Zr(NEtMe)4 adsorbed on hydroxylated rutile SnO2(110), with 4.7 terminal OH and 4.7 bridging OH per nm², coverage 0.58 per nm², reacted: ZrC12H33N4 (with H from the surface, on O) / RPBE-D3//r2SCAN+rVV10 (remark: not checked against measurements; depends on the slab's thickness; other products may be lower) / reactive adsorption energy from the gas (negative if exothermic): -2.05 eV
Zr(NEtMe)4 adsorbed on hydroxylated β-Ga2O3(010), with 5.8 terminal OH and 5.8 bridging OH per nm², coverage 0.49 per nm², reacted: ZrC12H34N4 (with H2 from the surface, on O) / RPBE-D3//r2SCAN+rVV10 (remark: not checked against measurements; other products may be lower) / reactive adsorption energy from the gas (negative if exothermic): -2.59 eV
HCOOH adsorbed on hydroxylated wurtzite ZnO(0001), with 5.6 bridging OH per nm², coverage 0.92 per nm², reacted: split into OH (on Zn) and CHO (on O and Zn), 1 C-O bond opened / rev-vdW-DF2//r2SCAN+rVV10 (remark: not checked against measurements; the slab has an unscreened polarization field; other products may be lower) / reactive adsorption energy from the gas (negative if exothermic): -1.91 eV
Si2H6 on bare beta-Si3N4(0001), coverage 0.67 per nm², reacted: split into SiH2 (on N and Si), H (on Si) and SiH3 (on N and Si), 1 Si-H and 1 Si-Si bonds opened / rev-vdW-DF2//r2SCAN+rVV10 (remark: not checked against measurements; the surface is metastable, as it has a lower form; other products may be lower) / reactive adsorption energy from the gas (negative if exothermic): -6.41 eV
SF6 adsorbed on hydroxylated bixbyite Y2O3(111), with 3.1 bridging OH per nm², coverage 0.52 per nm², reacted: split into SF3 (unbound) and 3 × F (on Y), 3 S-F bonds opened / rev-vdW-DF2//r2SCAN+rVV10 (remark: not checked against measurements; other products may be lower) / reactive adsorption energy from the gas (negative if exothermic): -1.27 eV
CF adsorbed on H-terminated Si(111), with one H on each top Si atom, coverage 0.87 per nm², reacted: CHF (with H from the surface, on Si) / ωB97M-V//r2SCAN+rVV10 (remark: not checked against measurements) / reactive adsorption energy from the gas (negative if exothermic): -3.08 eV
SF6 on an initially clean (110) surface of GaAs, coverage 0.74 per nm², reacted: split into SF3 (unbound) and 3 × F (on Ga), 3 S-F bonds opened / r2SCAN+rVV10 (remark: this method missed its lab check; other products may be lower) / reactive adsorption energy from the gas (negative if exothermic): -2.50 eV
Hf(NMe2)4 adsorbed on GaN(10-10), with one OH on each top Ga and one H on each top N, coverage 1.01 per nm², reacted: split into HfC6H18N3 (on O) and C2H7N (with H from the surface, unbound), 1 Hf-N bond opened / HSE06-D3//r2SCAN+rVV10 (remark: not checked against measurements; other products may be lower) / reactive adsorption energy from the gas (negative if exothermic): -2.30 eV
SiH3Cl precursor or reactant on an unpassivated monoclinic HfO2(-111) surface, coverage 0.76 per nm², reacted: split into SiH3 (on O) and Cl (on Hf), 1 Si-Cl bond opened / ωB97M-V//r2SCAN+rVV10 (remark: not checked against measurements; other products may be lower) / reactive adsorption energy from the gas (negative if exothermic): -2.53 eV
HBr on hexagonal La2O3(0001) after fluorination, bearing 15.0 F per square nanometre, coverage 0.83 per nm², reacted: split into Br (on La) and H (on F), 1 Br-H bond opened / HSE06-D3//r2SCAN+rVV10 (remark: not checked against measurements; one of several forms of this termination; the surface is metastable, as it has a lower form; other products may be lower) / reactive adsorption energy from the gas (negative if exothermic): -0.61 eV
atomic N adsorbed on hydroxylated monoclinic ZrO2(-111), with 2.3 terminal OH, 2.3 bridging OH and 2.3 H2O per nm², coverage 0.75 per nm², reacted: NOH2 (with H2O from the surface, on Zr) / HSE06-D3//r2SCAN+rVV10 (remark: not checked against measurements; other products may be lower) / reactive adsorption energy from the gas (negative if exothermic): -1.99 eV
MoOCl4 on an initially clean (111) surface of CoSi2, topmost layers Si-Co-Si, coverage 0.91 per nm², reacted: split into MoOCl2 (on Co and Si), Cl (on Si) and Cl (on Co and Si), 2 Mo-Cl bonds opened / r2SCAN+rVV10 (remark: not checked against measurements; other products may be lower) / reactive adsorption energy from the gas (negative if exothermic): -4.41 eV
C2H4 adsorbed on Ge(100)-(2×1), with one Cl on each dimer atom, coverage 0.78 per nm², reacted: 2 of its C on 1 Ge, inserted into a surface bond, and in the surface 1 Ge-Ge bond opened / RPBE-D3//r2SCAN+rVV10 (remark: not checked against measurements; other products may be lower) / reactive adsorption energy from the gas (negative if exothermic): -0.28 eV
O3 adsorbed on bare tetragonal SrTiO3(001) with SrO termination, coverage 0.83 per nm², reacted: split into O (on O and Sr) and O2 (on Sr), 1 O-O bond opened / RPBE-D3//r2SCAN+rVV10 (remark: the real surface's reconstruction is left out; other products may be lower) / reactive adsorption energy from the gas (negative if exothermic): -1.63 eV
O3 on the clean zb-ZnS(110) surface, coverage 0.82 per nm², reacted: split into 3 × O (on S and Zn), 2 O-O bonds opened / r2SCAN+rVV10 (remark: this method missed its lab check; other products may be lower) / reactive adsorption energy from the gas (negative if exothermic): -6.85 eV
F2 on an initially clean (10-10) surface of AlN, coverage 1.08 per nm², reacted: split into 2 × F (on Al), 1 F-F bond opened / r2SCAN+rVV10 (remark: not checked against measurements) / reactive adsorption energy from the gas (negative if exothermic): -7.12 eV